Within EAM (force field), CoNi3Cu3 (R3m, rhombohedral) (remark: without LO-TO splitting) is found to have a highest optical phonon frequency at Γ of 308 cm⁻¹. The (100) facet of Au4Cu3 (I4/mmm, tetragonal) (5.8 Å film) was studied in WC (remark: doubtful: it includes the strain energy of another functional's geometry), where its specific surface energy equals 1.59 J/m².